Computed values

Task: estimate the r2SCAN+D3(BJ) result for a neutral zinc monovacancy (site 4 of 4) in CdZn2S3 (Cm, No. 8) (36-atom cell) (remark: doubtful: the moment doesn't fit the electron count, so bands are partly filled on this k-mesh).
Answer: total spin magnetic moment of the cell 0.775 Bohr magnetons and largest single-site spin moment (m_max) 0.135 Bohr magnetons

Q: What does PBEsol+SOC give for Ni substituting for Mg in zinc-blende MgSe (F-43m) (1 in 27)?
A: The total spin magnetic moment of the cell is 1.993 Bohr magnetons, the largest single-site spin moment (m_max) is 1.236 Bohr magnetons and the highest atom-resolved orbital moment m_L in absolute value is 0.179 Bohr magnetons.